DFT results

An Os_Zr center in baddeleyite (zirconia) (charge 0, spin 1, about C1 symmetry, nucleus: Zr with 7 O at 2.05 to 2.26 Å, 3.19 Å from the atom with the most spin) was studied in HSE06 (remark: hardly checked against measurements for such a metal; the isotropic part is numerically unsure by about 3 MHz; the isotropic part lacks core polarization), where its isotropic hyperfine parameter a for zirconium-91 equals -10.3 MHz.